First-principles data

According to DFT (r2SCAN), Mg4W3Mo3O16 (space group P3m1) has a mass density of 6.93 g/cm^3, an energy relative to the most stable decomposition products of 17 meV per atom and an atomisation energy per atom of 6.01 eV atom⁻¹.
At the r2SCAN+U level, monoclinic ordered Mg0.4Zn0.6TiO3 (space group Cc, monoclinic) shows an optical dielectric constant of 5.13, a min ω_opt(Γ) of 88 cm⁻¹ and a frequency of the highest optical mode at the Γ point (LO–TO splitting included) of 805 cm⁻¹.
At the DFT (r2SCAN) level, hexagonal LaMg3Pd2 (space group P6/mmm, hexagonal) shows a max. atomic moment of 0.11 μB, a saturation magnetization of 0.04 T and an abs(P(EF)) of 4 %.
At the DFT (r2SCAN) level, trigonal CaTa2N2 (space group P-3m1, trigonal) (ISPIN = 1) shows a formation energy per atom of -1.05 eV atom⁻¹.